{"compound": "Mo5Ge3", "space_group": "I4/mcm, #140", "system": "r2SCAN structure", "method": "r2SCAN", "mean Fermi velocity [×10⁵ m/s]": 3.46}
{"compound": "Pt3Si", "space_group": "Pnma", "system": "r2SCAN structure, axes c < a < b", "method": "LAK", "mean Fermi velocity [×10⁵ m/s]": 4.86}